Computed values

According to DFT (LDA), CaI6In2Pb (R3) has a direction-averaged hole mass mh (harmonic mean) of 1.925 mₑ.